| crystal | space group | system | method | remark | result |
|---|---|---|---|---|---|
| PdS2O5 | C2/c, no. 15 | ε_biax = +1.2% in the (010) plane | r2SCAN+rVV10 | - | ΔE vs. the undeformed cell 0.088 meV per atom; half-trace of the in-plane stress tensor (compression negative) 0.268 GPa |
| C4H5NO4S | P-1, no. 2 | ε_biax = +4.5% in the (001) plane | r2SCAN+rVV10 | - | ΔE vs. the undeformed cell 2.423 meV per atom; half-trace of the in-plane stress tensor (compression negative) 0.774 GPa |
| HfCrPd6 | P4/mmm, no. 123 | - | MACE-MPA-0 (machine-learned potential) | - | single-crystal elastic constant C44 96.06 GPa; νH 0.293; speed of sound (longitudinal, polycrystalline) 4.807 km/s; speed of sound (shear waves, polycrystal) 2.600 km/s; ΘD (elastic) 344.3 K |
| TaIr | Cmcm, no. 63 | - | PBEsol | without LO-TO splitting | highest optical phonon frequency at Γ 198 cm⁻¹ |
| Cr3NbHf2N6 | P3m1, no. 156 | - | TASK | - | total magnetic moment per atom 0.69 Bohr magnetons per atom |
| Mo4SeTe7 | P3m1 | -3.6% biaxial strain in the (0001) plane, other dimensions held | r2SCAN+rVV10 | - | average nearest-neighbour interatomic distance 2.669 Å; shortest bond length from Te to its first coordination sphere 2.694 Å; distance from tellurium to the furthest atom in its first coordination sphere 2.703 Å |
| Li3La3Pd2PtSi3 | Imm2 | - | PBEsol | - | average volume per atom 18.3 Å^3/atom |
| PbMnWO6 | P312, no. 149 | udud magnetic order | AM05 | - | total magnetic moment per atom 0.00 Bohr magnetons per atom |
| MoAgCl6 | R-3 | - | HSE06 | - | total magnetic moment per atom 0.12 Bohr magnetons per atom |
| tetragonal LiYO2 | I41/amd | - | r2SCAN | - | electron band mass 0.50 mₑ |
| Ti3Cu2In3 | P-62m, no. 189 | - | SevenNet-l3i5 (machine-learned potential) | - | incompressibility 92 GPa |
| AuAsS4 | C2/c, no. 15 | - | SevenNet-l3i5 (machine-learned potential) | - | lowest optical phonon frequency at Γ (imaginary shown as negative) 48.69 cm⁻¹ |